DFT results

r2SCAN+rVV10 predicts that bis(ethylbenzene)molybdenum adsorbed on a full inhibitor layer of aniline (bound by aniline + OH* → C6H6N* + H2O; 4.5 per nm²) on a-Al2O3 with a surface OH coverage of 7.2 per nm² (1.11 nm² cell) (remark: crowded by its periodic images; one patch of a glass that a learned potential made; the slab has a lower form) has a shortest molybdenum–hydrogen distance, from the molecule to an inhibitor of 3.17 Å, a Mo height of the precursor above the pristine layer's top heavy atom of 3.3 Å and an adsorbate net charge from Bader analysis of 0.02 e.
r2SCAN+rVV10 gives MoCl5 adsorbed on a full inhibitor layer of butylamine (bound by BuNH2 → C4H10N* + ½ H2; 6.1 per nm²) on bare W(110) (1.48 nm² cell) (remark: the adsorbed precursor is ionized, so this holds only at about one per cell) a shortest molybdenum–hydrogen distance, from the molecule to an inhibitor of 2.99 Å, a Mo height of the precursor above the pristine layer's top heavy atom of 3.0 Å and an adsorbate net charge from Bader analysis of -0.66 e.